First-principles data

| Formula | Space group | System | Functional | Remark | Result |
|---|---|---|---|---|---|
| trigonal Li₂MoF₆ (lithium hexafluoromolybdate(IV)) | #149 | -1.5% (0001) biaxial strain, out-of-plane dimension fixed | r2SCAN | - | largest on-site spin moment 1.704 μ_B; strain energy -12.16 meV/atom; mean biaxial stress (tension positive) -1.988 GPa |
| monoclinic Mn₆S₄SeTe | #8 | - | HSE06 | not the ground state | largest on-site spin moment 4.580 μ_B |
| tetragonal Bi₂GdO₄Cl | #123 | - | PBE0 | - | largest on-site spin moment 6.902 μ_B |
| rhombohedral Ga₂MnPb₂O₆ | #166 | P = 5 GPa | PBEsol+SOC | - | largest on-site spin moment 3.904 μ_B; largest orbital moment magnitude on any atom 0.015 μ_B |
| triclinic V₃Se₄ | #2 | under uniaxial strain of +2.25% in the [100] direction, other dimensions fixed | HSE12s | - | largest on-site spin moment 2.365 μ_B |
| orthorhombic MnGeS₃ | #63 | - | PBEsol | doubtful | largest on-site spin moment 3.088 μ_B |
| cubic InCo₄U | #216 | - | PBEsol | doubtful | largest on-site spin moment 0.794 μ_B |
| cubic FeLuSr₂O₆ | #225 | +2% (001) biaxial strain, out-of-plane dimension fixed | HSE06 | not the ground state | largest on-site spin moment 2.907 μ_B |
| Mg6MnO8 | Fm-3m | -0.5% uniaxial strain along [001] | vdW-DF-C09 | - | largest on-site spin moment 2.729 μ_B |
| tetragonal SnMnSr | #129 | P = 1.5 GPa | GAM | - | largest on-site spin moment 4.114 μ_B |
| orthorhombic PtU | #63 | (001) biaxial strain, ε = +2.4% | TM | doubtful: a label or description may not fit the structure that was computed | largest on-site spin moment 1.352 μ_B |
| tetragonal FeSbO₄ (iron antimonate) | #109 | - | LDA | - | largest on-site spin moment 3.545 μ_B |
| Hf2TiVO8 | Imm2 | - | HSE06 | - | largest on-site spin moment 0.981 μ_B |
| BaTiRuO6 | P312 | - | HSE06 | - | largest on-site spin moment 1.589 μ_B |
| tetragonal MoRb₂OCl₅ | #107 | +2% (110) biaxial strain, out-of-plane dimension fixed | HSE06 | - | largest on-site spin moment 0.388 μ_B |
| trigonal MoBaPO₆ | #163 | - | HSE06 | - | largest on-site spin moment 0.853 μ_B |